First-principles data

Calculations on Rh on Ti's site in rutile TiO2 in P42/mnm (charge +2, spin 3/2, about C2 symmetry, nucleus: O with 3 Ti at 1.95 to 1.98 Å, 3.53 Å from the atom with the most spin, mean of 4 alike) with r2SCAN on HSE06 geometries (remark: the ground state is unsure; in a test radical the isotropic part was over 25% off the all-electron value) yield an isotropic ¹⁷O HFCC of -1.43 MHz and an A_dip(¹⁷O) (A∥ = A_iso + 2A_dip) of -0.71 MHz.
With r2SCAN, we obtain for an O atom (bonded to 1 Ga and 2 Zn; 1.60 Å from the defect) at interstitial H (charge +1; as a hydroxyl; nearest metals Ga at 2.5 Å, In at 2.7 Å, Zn at 2.7 Å, Zn at 2.7 Å and Zn at 2.9 Å) in amorphous In-Ga-Zn oxide (In:Ga:Zn = 1:1:2) (remark: such values missed their lab check; a learned potential made the glass) a NQCC C_Q for ¹⁷O of -2.63 MHz and a quadrupolar asymmetry parameter η_Q of 0.73.
With ωB97M-V//ωB97X-D3(BJ), we obtain for the gas-phase abstraction MoH2(EtCp)2 + H → MoH2(cyclo[C(CHCH3)CHCHCHCH])(EtCp) + H2 (remark: this method missed its lab check on transition metals' reaction enthalpies) a reaction enthalpy ΔH_r (298 K) of -55.3 kJ mol⁻¹, a Gibbs free energy change for the reaction at 100 °C and 1 bar of -65.3 kJ mol⁻¹, a Gibbs free energy change for the reaction at 200 °C and 1 bar of -68.2 kJ mol⁻¹, a Gibbs free energy change for the reaction at 300 °C and 1 bar of -71.2 kJ mol⁻¹ and a Gibbs free energy change for the reaction at 400 °C and 1 bar of -74.2 kJ mol⁻¹.
With ωB97M-V//ωB97X-D3(BJ), we obtain for the gas-phase ligand exchange Ru(CH2CHCH2)2(cod) + SiH3N(CH3)2 → Ru(CH2CHCH2)(N(CH3)2)(cod) + SiH3CH2CHCH2 (cod: 1,5-cyclooctadiene) an Eckart tunneling correction factor for the highest transition state at 100 °C of 1, an Eckart tunneling correction factor for the highest transition state at 200 °C of 1, an Eckart tunneling correction factor for the highest transition state at 300 °C of 1 and an Eckart tunneling correction factor for the highest transition state at 400 °C of 1.
Calculations on the reactant complex of the gas-phase oxidative addition Rh(Me-amd)(CO)2 + HBr → RhH(Me-amd)Br(CO)2 (singlet; Me-amd: N,N'-dimethylacetamidinate) with PBE0-D3(BJ)//ωB97X-D3(BJ) (remark: not checked against measurements) yield an enthalpy change from the free reactants at 298 K of -39.5 kJ mol⁻¹.
With LAK with a full core hole on r2SCAN geometries, we obtain for an O atom (neighbours Zn at 1.90 Å (which has 3 O), Zn at 1.97 Å (4 O), Zn at 2.02 Å (4 O), Zn at 2.05 Å (4 O); 2.74 Å from the defect) at an O vacancy (charge +2; the missing O was bonded to 1 Ga and 3 Zn; nearest metals Zn at 2.3 Å, Zn at 2.5 Å, Zn at 2.6 Å, Ga at 2.8 Å and Zn at 3.2 Å) in In-Ga-Zn oxide (amorphous, 1:3:6 metal atomic ratio) (convolved with a 1 eV broadening function, energies calibrated on the observed peak of ZnO) (remark: not checked against measurements; a learned potential made the glass; includes a lasting rearrangement of the glass) an O K-edge σ_abs at peak 1 of 2 of 0.94 Mb and an O K-edge XAS intensity at the top of peak 2 of 2 (as a cross section) of 0.95 Mb.
With r2SCAN, we obtain for an Mn atom replacing Si at the coincident-lattice interface between tetragonal WSi₂(110) and the Si-terminated (111) face of 3C-SiC (Γ = 1/0.71 atoms/nm², 4:9 interface supercell, twisted by 0.2°, SiC lattice strained -1.7% and -2.5%) (remark: this method missed its lab check; an idealized interface, with no sites tried inside the SiC; may not be fully relaxed; includes a transfer of charge that parted faces wouldn't have) a free-surface minus interface segregation energy per solute atom (Rice-Wang, negative = embrittling), with the solute on the SiC fracture surface of 0.93 eV and a ΔW_sep/A, solute on the SiC fracture surface of 0.21 J m-2.
Calculations on Cl on Se's site next to a vacancy of Se in 2H-WSe2 in P63/mmc (2H polytype, at the measured lattice, charge 0, C1 symmetry, local vibrational mode: the only one) with PBEsol (remark: may lie within the host's longitudinal optical band) yield a harmonic wavenumber ν̃ of 317 cm⁻¹.
Calculations on an interstitial iron atom in ZnTe (growth conditions chosen to minimise the dopant's formation energy, Fe chemical potential 0 eV referenced to the element) with r2SCAN+rVV10 with HSE06 band edges (remark: a lower state may be missing; the guest may have taken a host atom's site; not checked against measurements) yield a formation energy E_f of the defect with charge 0 for a Fermi level at the top of the valence band of 2.84 eV and a formation energy E_f of the defect with charge -1 for a Fermi level at the top of the valence band of 4.80 eV.
Calculations on substitutional scandium on the zirconium site in ordered Hf₀.₅Zr₀.₅O₂ in Cmmm, no. 65 with DD-RSH-CAM (remark: less sure for a partly filled d or f shell; this method missed its lab check) yield a charge-state transition level (−/0) referenced to the VBM of 1.39 eV and a charge-state transition level (−/0) under the CBM of 5.13 eV.
With harmonic transition-state theory on r2SCAN+rVV10//rev-vdW-DF2, we obtain for the reaction Si2H6* → SiH3SiH2* + H* on Si-terminated IrSi(011) (axes b < a < c) precovered with 2.5 CH2CHCH2 per nm² (1.57 nm² of surface per periodic cell) (remark: the same calculation in rev-vdW-DF2 missed its lab check on clean surfaces' barriers; the saddle has no imaginary mode on a rigid slab; the saddle is mainly another motion than the bond's breaking) a log10 of the reverse rate coefficient in s⁻¹ per surface site at 300 °C, for unit coverages of the reacting species of -9.1 and a log10(s_r) at 300 °C, with s_r the reactive sticking coefficient without blocking by the layer of -2.7.
Calculations on an extra Y atom in amorphous W2C (relaxed from the largest voids, mean over sites) with PBEsol on r2SCAN geometries (remark: the same calculation in r2SCAN missed its lab check; a learned potential made the glass; other atoms move most in some hops; single hops understate the barrier to diffusion) yield a minimum single-hop barrier of 3.32 eV and a solution energy at the transition state of the lowest-barrier hop (bulk Y reference) of 3.43 eV.
Calculations on the etch step *Al + *OH + HF(g) + NH3(g) → *Al-F + H2O(g) + NH3(g) (HF turning OH into H2O, with NH3 as the proton's relay) on OH/H-terminated AlN(101̄0) (one OH per surface Al, one H per surface N) (computational cell spanning 0.93 nm² in the surface plane) with HSE06-D3(BJ)//r2SCAN+rVV10 (remark: not checked against measurements; a higher saddle may lie on the way; the saddle covers only a later part of the step; the saddle covers only part of the step; the surface is metastable, as it has a lower form) yield a reverse activation barrier with respect to the adsorbed final state of 0.49 eV.
Calculations on O-vacancy defect near the interface between GeO₂ and Ge(001) (at a depth of 0.9 Å in amorphous GeO₂ from interface 2, 2-fold coordinated by Ge) with r2SCAN (remark: one site in one model; the same calculation in HSE06 missed its lab check) yield an effective correlation energy U for defect charge q = 0 of 3.43 eV and an effective correlation energy U for defect charge q = -1 of -1.13 eV.
With rev-vdW-DF2, we obtain for the reaction CH3CCH2* → CH3CCH* + H* on Al-terminated NiAl(100) a C-H separation at the saddle point for the dissociating bond of 1.76 Å, a TS imaginary mode frequency with a frozen slab (absolute value) of 676 cm⁻¹, a net Bader charge of the adsorbate at the transition state of -2.27 e and a zero-point energy correction to the forward activation energy of -0.10 eV.
With PW6B95-D3(BJ)//ωB97X-D3(BJ), we obtain for the product complex of the gas-phase protolysis Ni(CH2CHCH2)Cp + CH3CH2OH → Ni(CH3CH2O)Cp + CH3CHCH2 (multiplicity: singlet) (remark: not checked against measurements) an enthalpy change from the free reactants at 298 K of -0.7 kJ mol⁻¹.
Calculations on an ordered monolayer of the alcohol C8H18O (R-OH → RO* + ½ H2, R = octyl) on Rh(111) (clean surface) (4.02 molecules/nm², 1 per cell) with rev-vdW-DF2 yield a total number of gauche linkages in the tails of 0 per cell, a ⟨N_bonds⟩ (molecule–surface) of 3 per molecule and an average distance from the adsorbate's O to the surface Rh atoms it is bonded to of 2.14 Å.
With ωB97M-V with measured sublimation enthalpies and rev-vdW-DF2's formation energy of the solid, we obtain for the reaction 5 Ti(N(CH3)2)4(g) + 3/2 Si3H8(g) → Ti5Si3(s) + 20 CH3NCH2(g) + 13 H2(g) + 3/2 SiH4(g) (remark: this method missed its lab check) a change in enthalpy on reaction, ΔH, at 298 K of 19.54 eV.
With HSE06 on r2SCAN geometries, we obtain for a Ga atom (bonded to 4 O; to 5 O without the defect; 3.92 Å from the defect) at an O vacancy with one H 6.8 Å away (charge +1; as H on metal; the missing O was bonded to 2 In, 1 Ga and 1 Zn; the metals nearest to the vacant site are Zn at 1.9 Å, In at 1.9 Å, Ga at 2.3 Å, In at 2.5 Å and In at 3.4 Å) in In-Ga-Zn oxide (amorphous, 3:2:1 metal atomic ratio) (remark: such values missed their lab check; a learned potential made the glass; includes a lasting rearrangement of the glass) a ⁷¹Ga quadrupole coupling constant (C_Q) of -11.0 MHz.
With G0W0@ωB97X-D3(BJ)//ωB97X-D3(BJ), we obtain for gaseous SnFBr2 (name: dibromofluorotin) (remark: not checked against measurements) an E_B of occupied level 13 (numbered from the HOMO, degenerate levels grouped) of 17.3 eV, an E_B of occupied level 14 (numbered from the HOMO, degenerate levels grouped) of 24.4 eV, an E_B of occupied level 15 (numbered from the HOMO, degenerate levels grouped) of 24.7 eV and an E_B of occupied level 16 (numbered from the HOMO, degenerate levels grouped) of 35.3 eV.
With rev-vdW-DF2, we obtain for the band of the symmetric Si-C stretch of CH3 bonded to Ru and Si (one mode per cell) at the reacting site before the step SiMe3* → SiMe2* + Me* (earlier: SiMe3(NMe2) dissociates at its bond to NMe2) on bare (0001)-oriented Ru (cell covering 1.0 square nanometres) an average bond length for the stretching mode of 1.937 Å.
With r2SCAN-D4/SMD//B3LYP-D4, we obtain for the aqueous cleavage of the Sc-N bond of ScCl2(H2O)-NHSc(OH)2(H2O) (a cluster model of ScN) by H3PO4 (3 further explicit waters, etchant at 1 mol/L, a path on which the metal first binds the new group) (remark: this method missed its lab check; no saddle was found, so a constrained structure stands in for it; includes the metal's uptake of water; the metal may hold too few waters; forms with a further bridge, which can be much lower, were left out) a free energy of the second transition state (Sc–N bond breaking) relative to the isolated reactants at 25 °C of -92.4 kJ mol⁻¹.
Calculations on HfO₂ (Pca2₁) doped with Ti at 12.5% of the cation sublattice ((001)-oriented film at 0% epitaxial strain, biaxial, one Hf₂₈Ti₄O₆₄ special quasirandom structure, uniform switching through the Pbcm phase, oxygen ions passing through the cation planes) with r2SCAN+rVV10 yield a volume per cation at the transition state of 31.90 Å3 and a calculated bandgap energy (at the transition state) of 3.4 eV.
With HSE06, we obtain for a Ge vacancy near the interface of SiO2 on Si0.5Ge0.5(001) strained to Si (2.0 Å into the Si0.5Ge0.5 from interface 2, at a site bonded to 1 Ge + 3 Si, Fermi level at the VBM of Si0.5Ge0.5, against Ge) (remark: one site in one model; the defect moves or rebonds away from this site; its rebonding leaves an atom further out short of a bond; not converged with the cell's size; not checked against measurements) an E^f (q = -3) of 4.69 eV.
Calculations on an O atom (bonded to 3 Ga; 3.38 Å from the defect) at an O vacancy with one H 3.0 Å away (charge -1; as H on metal; the missing O was bonded to 3 Ga; the metals nearest to the vacant site are Ga at 1.5 Å, Ga at 1.8 Å, Ga at 2.3 Å, Ga at 3.2 Å and Ga at 3.5 Å) in amorphous Ga2O3 with r2SCAN (remark: such values missed their lab check; a learned potential made the glass; metals trap two of the electrons) yield a NQCC C_Q for ¹⁷O of 5.71 MHz and a quadrupolar asymmetry parameter η_Q of 0.27.
With ωB97X-D3(BJ), we obtain for the pre-reactive complex for gas-phase ligand exchange between IrCl₃ and SiH₂I₂ to form IrCl₂I and SiH₂ClI (triplet electronic state) a ΔS(298 K, 1 bar) relative to separated reactants of -182.4 J/(mol K), an internuclear distance R(Ir–Si) of the additional bond between the two reactant fragments of 2.34 Å, a Mayer bond order for the additional inter-reactant Ir-Si bond of 0.63, an internuclear distance R(Ir–H) of the additional bond between the two reactant fragments of 1.66 Å, a Mayer bond order for the additional inter-reactant Ir-H bond of 0.48 and a net charge of the first reactant fragment from Hirshfeld population analysis of -0.35 e.
Calculations on the reaction CoH(PF3)4* → Co(PF3)4* + H* on Co/Si-terminated CoSi(100) precovered with 3.8 I per nm² (1.56 nm² cell) with optB88-vdW//rev-vdW-DF2 (remark: the same calculation in rev-vdW-DF2 missed its lab check on clean surfaces' barriers; the search may have missed a lower arrangement of the layer; the clean surface's value is doubtful) yield a ΔE_a,app (covered − clean), with gas-phase reference states of 0.45 eV.
Calculations on one impact of a neutral 50 eV Ar atom on Si(100)-(2×1), with one F on each dimer atom (incident at 75° from the normal, on a line that passes 1.24 Å from F 1.5 Å above the top and 0.74 Å from F 1.5 Å above the top, slab at 0 K, depths below the host's highest atom, negative above it) with r2SCAN molecular dynamics (remark: one trajectory, not a mean) yield a distance between the projectile and the closest atom at time 98.2 fs of 3.40 Å.
With HSE06 on r2SCAN geometries, we obtain for an O atom (bonded to 2 In and 2 Ga; to 1 In and 2 Ga without the defect; 3.20 Å from the defect) at interstitial H (charge +1; as a hydroxyl; nearest metals Zn at 2.4 Å, In at 2.7 Å, In at 2.8 Å, Zn at 2.9 Å and Ga at 3.2 Å) in In-Ga-Zn oxide (amorphous, 1:4:1 metal atomic ratio) (remark: such values missed their lab check; a learned potential made the glass) a NQCC C_Q for ¹⁷O of 2.65 MHz.
With r2SCAN+rVV10 on rescaled r2SCAN geometries, we obtain for an interstitial fluorine atom in hexagonal Hf in P6₃/mmc, no. 194 (ground-state configuration, F adjacent to 6 Hf, F₂ gas as the F reservoir) (remark: not checked against measurements) a solution energy without ZPE correction of -4.02 eV and a heat of solution with the ZPE correction calculated in r2SCAN of -4.01 eV.
With LC-ωPBE-D3(BJ)/SMD//B3LYP-D4 with no outer waters, we obtain for ligand substitution in aqueous medium according to [Ru(C₂H₄NO₂)₂(H₂O)₂]⁺ + C₂H₄NO₂⁻ → [Ru(C₂H₄NO₂)₃] + 2 H₂O (ligand, in any protonation state: glycinate) (remark: the same calculation in ωB97M-V/SMD missed its lab check; the method's mean absolute error on like measurements is 10.4 log units) a log10 of the stability constant at 25 °C of 20.6.
Calculations on P on Si's site next to Ti on Hf's site in HfSiO4 in I41/amd (charge -3, spin 1, about C1 symmetry, nucleus: Ti with 7 O at 2.10 to 2.44 Å, part of the defect and with the most spin) with HSE06 (remark: transition-metal guests' couplings missed their lab check; much of the isotropic part may be the PAW potential's error; the orbital term is left out, and may be large) yield a ⁴⁷Ti principal hyperfine coupling constant (smallest in magnitude) of 31.9 MHz, a ⁴⁷Ti hyperfine matrix eigenvalue with the second-largest absolute value of 44.9 MHz, a ⁴⁷Ti principal hyperfine coupling constant (largest in magnitude) of 47.3 MHz and a core spin-polarisation contribution to the ⁴⁷Ti Fermi contact term of 54.2 MHz.